Task: estimate the HSE06 result for Ga3Al4P6Sb (R3m).
Answer: computed smallest direct gap 0.825 eV

Q: What does HSE06 give for Ba5Sb2OSe (P4/mmm)?
A: The computed smallest direct gap is 1.166 eV and the median energy of the optical transitions is 4.362 eV.

Task: estimate the DD-r²SCANH result for C3H12GaN (R3m) (at p = 8 GPa).
Answer: computed smallest direct gap 8.472 eV

Q: What does HSEsol give for a 2D sheet of GaB3N2P2 (uniaxial ΔL/L_0 = +1% along the in-plane direction orthogonal to a shortest lattice vector)?
A: The computed smallest direct gap is 3.075 eV.

Q: What does GW (G₀W₀@HSE06) give for ordered Sn0.5Ge0.5O2 (Cmmm) (+1.2% isotropic strain within the (100) plane)?
A: The computed smallest direct gap is 3.479 eV.

Task: estimate the mTASK result for SrPbCl6 (R-3m).
Answer: computed smallest direct gap 2.034 eV

Q: What does HSE06 give for CdSbSe2I (C2/m)?
A: The computed smallest direct gap is 1.793 eV.

Q: What does HSE06 give for CdHg3MgSe5 (Imm2) (at 3 GPa)?
A: The computed smallest direct gap is 0.894 eV and the median energy of the optical transitions is 5.048 eV.

Q: What does r²SCANh give for K2CdSnI6 (R3) (+2% isotropic strain within the (0001) plane)?
A: The computed smallest direct gap is 2.433 eV.

Task: estimate the HSE06 result for LiVPtHg (F-43m) (using the LiVPtZn cell parameters).
Answer: computed smallest direct gap 0.941 eV, shear modulus (Hill average) 50.45 GPa, Young's modulus (Hill average) 142.2 GPa, elastic constant C11 286.7 GPa, elastic constant C12 248.6 GPa and elastic constant C44 94.54 GPa

Q: What does evGW@r²SCAN give for NaYO2 (R-3m)?
A: The computed smallest direct gap is 7.257 eV.

Q: What does HSE06 give for Hf4ZrTiN4O6 (Cm) (at 4 GPa)?
A: The computed smallest direct gap is 3.734 eV and the median energy of the optical transitions is 8.463 eV.

Q: What does HSE06 give for SrCu2GeS4 (I-42m)?
A: The computed smallest direct gap is 2.114 eV and the median energy of the optical transitions is 6.990 eV.

Q: What does GW (G₀W₀@PBE) give for α-Na2CO3 (-0.5% isotropic strain within the (0001) plane)?
A: The computed smallest direct gap is 5.959 eV.

Q: What does PBEsol give for Ag3CuS2 (I4_1/a) (-1.6% isotropic strain within the (001) plane)?
A: The computed smallest direct gap is 0.845 eV.
Experiment gives unstrained Ag3CuS2 (jalpaite, I41/amd) an optical gap of 1.05 eV (optical reflectance).

Q: What does HSE12 give for Al4BP5 (R3m)?
A: The computed smallest direct gap is 2.175 eV and the hole mass (harmonic mean over directions) is 0.355 m_e.